DFT results

## the aqueous cleavage of the Al-O bond of Al(OH)2(H2O)-OSi(OH)3 (a cluster model of a silicate of Al) by acetic acid, 3 further explicit waters, etchant at 1 mol/L, a path on which the metal first binds the new group
ωB97M-V/C-PCM//B3LYP-D4 results
remark: this method missed its lab check; the metal has fewer neighbors than in many solids, so may react far more easily than its film; the metal may hold too few waters; ωB97M-V's barriers on metals are below measured ones; forms with a further bridge, which can be much lower, were left out
overall free-energy barrier ΔG‡ (25 °C, largest climb from the reactants or any earlier minimum, even an off-pathway one): 45.6 kJ mol⁻¹
log₁₀(k_TST/s⁻¹) per bond (25 °C, [etchant] = 1 M): 4.8

## rearranged OH-terminated amorphous InGaZnO4 with 5.2 OH/nm² replaced by Cl, lateral cell area of 1.16 nm²
r²SCAN+rVV10 results
remark: a rebuilt layer, which a real surface needn't reach; from a provisional projection; one patch of a glass that a learned potential made
mean ICOHP of the intact Zn–O back bonds before modification, for surface Zn bonded to 1 Cl of the added atoms: -1.60 eV
post-modification mean ICOHP of surviving back bonds to O at surface Zn bonded to 1 added Cl: -1.76 eV

## gas-phase dissociative ionization e⁻ + Se(OH)(OiPr) → Se(OH)⁺ + OiPr + 2 e⁻
PBE0-D3(BJ)//ωB97X-D3(BJ) results
remark: not checked against measurements
thermochemical onset at 0 K: 11.48 eV

## AsH3(ads) on bare α-phase Al2O3(0001), molecularly adsorbed at 0.73 per nm²
ωB97M-V//r²SCAN+rVV10 results
remark: not checked against measurements
adsorption energy, negative when adsorption is favourable: -0.76 eV

## the gas-phase dissociative ionization e⁻ + WO(NH2) → W(NH2)⁺ + O + 2 e⁻
CCSD(T)//ωB97X-D3(BJ) results
remark: not checked against measurements
thermochemical onset at 0 K: 14.26 eV

## Y3GaC (Pm-3m), r2SCAN structure
HSE06 + Boltzmann transport with a constant mean free path results
remark: the same calculation in r2SCAN missed its lab check; its Fermi surface is small, so slight doping could change this greatly
normal Hall coefficient at 295 K (low field, negative for n-type conduction): -213 ×10⁻¹⁰ m³/C

## a free-standing (110) film of 8 cation layers cut from monoclinic (P21/c) Hf0.5Zr0.5O2, Hf and Zr in alternate planes, at +3% biaxial strain, bare
r²SCAN+rVV10 results
remark: not checked against measurements; the k-mesh can miss a band edge
average ionization potential of the two surfaces: 6.12 eV
mean electron affinity of the two faces: 1.94 eV
calculated band gap (counting any surface states): 4.19 eV

## gas-phase reaction Zr(nPr)Cl3 → ZrHCl3 + propene
transition-state theory on ωB97M(2)//PBE0-D3(BJ) results
remark: not checked against measurements; the saddle lies below the separated products
lg(k∞/s⁻¹) at T = 200 °C: 0.4
lg(k∞/s⁻¹) at T = 300 °C: 2.6
lg(k∞/s⁻¹) at T = 400 °C: 4.1

## BCl3 on Ir(111)
optB88-vdW//rev-vdW-DF2 results
remark: the same calculation in rev-vdW-DF2 missed its lab check
surface binding energy of the adsorbate, E_b (negative if bound): -1.23 eV
formation energy relative to HCl(g), BH3(g) and H2(g): -3.65 eV

## HfF4 (C2/c)
optB88-vdW//rev-vdW-DF2 results
remark: not checked against measurements; has imaginary modes
enthalpy of formation: -3.94 eV atom⁻¹
experiment: formation enthalpy = -461.4 kcal/mol (monoclinic, 298 K)

## OH-terminated 4H-SiC(0001) (one OH per surface Si) with 12.2 OH/nm² replaced by F, removal of one surface atom as SiF4(g), lateral cell area of 0.98 nm²
HSE06//r²SCAN+rVV10 results
remark: not checked against measurements; a rebuilt layer, which a real surface needn't reach; an upper bound; on the hexagonally stacked one of this polytype's two terraces; the starting surface has a lower form
lowest removal energy found among the sites, with any ligands supplied by the surface: 8.75 eV

## oxygen-deficient Ga-doped rutile TiO2 (2 Ti-site Ga and 1 O vacancy in 8 f.u.), lowest-energy arrangement considered, +2% biaxial epitaxial strain, (110) film, SG P1
PBEsol results
remark: not checked against measurements; for one orientation of the dopants
softest optical mode frequency at Γ (23 atoms per cell, LO-TO splitting not included): 82 cm⁻¹
frequency of the hardest optical Γ mode in the 23-atom cell with no LO-TO correction: 817 cm⁻¹

## adsorbed Ru monomer on Cu(111) stretched biaxially by 3%
RPBE results
remark: the same calculation in r2SCAN+rVV10 missed its lab check on metal adatoms
adsorption energy relative to the free atom (negative = bound): -2.704 eV

## amorphous SiO2 with 4.1 OH per nm², etch step (*O)3SiF + HCOOH(g) → (*O)2SiF(OCHO) + *OH (HCOOH breaking the Si-O back bond), at the Si that starts bonded to F at 1.59, O at 1.60, O at 1.61 and O at 1.63 Å, whose 1.63 Å bond breaks, 1.45 nm² cell
rev-vdW-DF2//r²SCAN+rVV10 results
remark: r2SCAN+rVV10 missed its lab check on barriers; one patch of a glass that a learned potential made; one site of one small amorphous model; the reference surface relaxed to a lower form; the surface is metastable, as it has a lower form
intrinsic activation barrier (referenced to the adsorbed reactants): 1.12 eV
saddle-point energy relative to the separated-reactant asymptote: 0.36 eV
reverse barrier: 1.18 eV

## Ni1 Si2 (Fm-3m), nickel atoms randomly occupying silicon lattice sites, concentration 18% on the silicon sublattice, 12.1 per 100 sites overall
PBEsol results
atomic RMSD from ideal lattice sites: 0.16 Å
largest principal strain against the perfect crystal at equal volume (in any cell, uncertain by up to 2 points): 0.7 %

## first transition state in the aqueous cleavage of the Si-O bond of Si(OH)2-O in the ring Si(OH)2O(Si(OH)2O)2 (a cluster model of strained SiO2) by water, 3 further explicit waters, in pure water, associative path; at this point: Si-O forms and 2 H transfers
B3LYP-D4/C-PCM results
Si–O_LG distance (LG: leaving group): 1.693 Å
abs(ν_imag): 577 cm⁻¹
internuclear distance of the nascent Si–O bond: 1.814 Å
∠(incoming group···central atom–leaving group): 89 degrees